DFT results

| crystal | space group | system | functional | remark | result |
|---|---|---|---|---|---|
| CdHgZnSe3 | Pmm2 | - | r2SCAN meta-GGA | - | electron band mass 0.06 m_e |
| Co4ZrTaSi4 | Cmmm, No. 65 | -0.8% biaxial strain in the (001) plane | DFT (PBEsol) | - | calculated band gap E_g 0.0 eV |
| NbMoSe2Te2 | P3m1, No. 156 | - | optB88-vdW | - | density of states within about 0.2 eV of the Fermi energy 0.568 states/eV per atom; largest on-site spin moment 0.027 Bohr magnetons |
| SrPtP | P-6m2, No. 187 | - | MACE-MPA-0 (machine-learned potential) | - | V/N 22 Å^3/atom |
| Cs2AuInH6 | Cm, No. 8 | - | HSE06 hybrid DFT | - | electron band mass 1.05 m_e |
| LiTiRhPb | F-43m, No. 216 | - | r2SCAN meta-GGA | doubtful | electron band mass 4.70 m_e |
| RuCo2NiSi8 | P4/mmm | - | PET-OMat-S (machine-learned potential) | - | elastic modulus C44 70.58 GPa; polycrystalline Poisson's ratio ν (Hill average) 0.346; longitudinal sound speed in the polycrystalline material 6.801 km s⁻¹; transverse sound velocity v_t of the polycrystalline aggregate 3.300 km s⁻¹; elastic Debye temperature θ_D 462.3 K |
| HfPdCuSi2 | I-4m2, No. 119 | - | DFT (PBEsol) | - | elastic modulus C33 281.3 GPa; elastic modulus C44 82.59 GPa; polarization-averaged intraband plasma energy 4.515 eV; bare in-plane plasma frequency ω_p,ab 4.528 eV; unscreened plasma frequency along c 4.490 eV; direction-averaged ρλ 15.82 10⁻¹⁶ Ω m² |